Calculated properties

Crystal; System; Theory; Remark; C_Q(⁷¹Ga) [MHz]; EFG asymmetry parameter η
am-InGaZnO4; "Ga atom (neighbours O at 1.89, 1.90, 1.93 and 1.94 Å; H at 1.76 Å; nearest metal Zn at 2.81 Å; 1.76 Å from the defect) at interstitial H (charge -1; as H on metal; nearest metals Ga at 1.8 Å, In at 2.0 Å, Ga at 2.9 Å, In at 2.9 Å and In at 3.0 Å)"; LAK on r2SCAN geometries; "such values missed their lab check; a learned potential made the glass; usually not the lowest form at this charge"; 17.9; 0.53